Calculated properties

When Ga4Al2N3P3 in Cm (-4.5% biaxial strain in the (100) plane, other dimensions held) is calculated with MACE-MPA-0 (machine-learned potential), the elastic strain energy is 43.67 meV/atom and the average of the two in-plane principal stresses (tension taken as positive) is -11.11 GPa.

We ran SevenNet-l3i5 (machine-learned potential) on SnGe$_{13}$ in Cm (-1% isotropic strain within the (010) plane) and found that its elastic strain energy is 1.440 meV/atom and its average of the two in-plane principal stresses (tension taken as positive) is -0.947 GPa.

We ran PET-OMat-S+D3(BJ) (machine-learned potential) on ordered In$_{0.75}$Ga$_{0.25}$Se$_{0.75}$S$_{0.25}$ in P3m1 (+1.2% isotropic strain within the (0001) plane) and found that its elastic strain energy is 2.163 meV/atom and its average of the two in-plane principal stresses (tension taken as positive) is 0.985 GPa.

We ran SevenNet-0 (machine-learned potential) on ordered Mg$_{0.25}$Zn$_{0.75}$S in Pmm2 (+3% biaxial strain parallel to (001), zero out-of-plane strain) and found that its elastic strain energy is 16.02 meV/atom and its average of the two in-plane principal stresses (tension taken as positive) is 3.829 GPa.